Computed values

Within ωB97M-V//ωB97X-D3(BJ), the gas-phase oxidative addition MoCp2 + CH3OH → MoH(CH3O)Cp2 (remark: this method missed its lab check on transition metals' reaction enthalpies) is found to have a Gibbs free energy of reaction at 100 °C and 1 bar of -5.6 kJ mol⁻¹, a Gibbs free energy of reaction at 200 °C and 1 bar of 13.0 kJ mol⁻¹ and a Gibbs free energy of reaction at 300 °C and 1 bar of 31.4 kJ mol⁻¹.